Computed values

Pb(110) deposited on Te(10-10)
functional: r2SCAN+rVV10
shortest interfacial contact distance: 3.00 angstrom
interface dipole Δ: -0.684 eV